Calculated properties

free-standing (111) slab of polar orthorhombic (Pca21) ZrO2 with 8 cation layers, bare slab, polar direction along c
functional: one-shot HSE06 on r²SCAN+rVV10 orbitals and geometries
remark: not checked against measurements
ΔE_bulk of the parent phase relative to the m-phase (P21/c): 62.4 meV per cation

vacuum-separated HfO2 (101) slab containing 5 cation planes and constructed from the tetragonal structure (space group P42/nmc), NH3 adsorbed on both surfaces at 1 per 45 Å² each, indexed to lattice parameters 3.6, 3.6 and 5.2 Å
functional: one-shot HSE06 on r²SCAN+rVV10 orbitals and geometries
remark: not checked against measurements
ΔE_bulk of the parent phase relative to the m-phase (P21/c): 155.5 meV per cation